{"formula": "MnNbGa2", "sg": "Pmn21, orthorhombic", "xc": "DFT-r2SCAN", "remark": "not the ground state", "electronic density of states near the Fermi level (within about 0.2 eV) [states/eV per atom]": 0.535, "spin polarization P close to the Fermi level [%]": 9.49, "largest local magnetic moment (spin contribution) [μB]": 3.018}